ωB97M-V//ωB97X-D3(BJ) predicts that gaseous Nb(O)Me2 (name: dimethyloxoniobium) has an energy of the relaxed cation relative to the cation at the neutral geometry of -0.26 eV. RPBE//r2SCAN+rVV10 predicts that the reaction Zn* + 2 F* + 2 HCl(g) → ZnCl2(g) + 2 HF(g) at the added Zn atom (originally bonded to 5 F) on ZnF2(110) with a single extra ZnF2 formula unit (1.65 nm² cell) (remark: r2SCAN+rVV10 missed its lab check on which materials etch) has an overall reaction energy per atom removed of -0.50 eV. HSE06 on r2SCAN geometries gives the I2 stacking fault on (0001) in Ge (P63/mmc) (repeated every 53 Å) a theoretical Eg without the fault of 0.397 eV. r2SCAN-D4//ωB97X-D3(BJ) gives the gas-phase dissociative ionization e⁻ + ZnMe(SiCl3) → Zn(SiCl3) + CH3⁺ + 2 e⁻ (remark: not checked against measurements) a 0 K thermochemical threshold energy of 12.97 eV.